aluminum nitride (AlN), Ni-for-Al substitution, charge -2, spin 1/2, about Cs symmetry, nucleus: Al with 4 N at 1.82 to 1.91 Å, 3.17 Å from the atom with the most spin / HSE (remark: the isotropic part lacks core polarization) / ²⁷Al isotropic hyperfine coupling constant: 2.12 MHz / ²⁷Al dipolar hyperfine coupling b (A∥ = a_iso + 2b): 0.60 MHz
alpha-alumina [R-3c], Os-for-Al substitution, charge 0, spin 1/2, about C3 symmetry, nucleus: Al with 6 O at 1.85 to 1.97 Å, 2.81 Å from the atom with the most spin, mean of 3 alike / HSE (remark: the isotropic part lacks core polarization) / ²⁷Al isotropic hyperfine coupling constant: 4.90 MHz / ²⁷Al dipolar hyperfine coupling b (A∥ = a_iso + 2b): 0.70 MHz